Calculated properties

According to DFT (r2SCAN), Al on a Hf site at the (110) twin boundary of monoclinic HfO2 (q = -1, boundary area per solute 1.15 nm²) (remark: not checked against measurements; no finite-size charge correction) has an energy of the solute at its most stable segregation site minus that on a substitutional site in bulk HfO2 of -0.43 eV.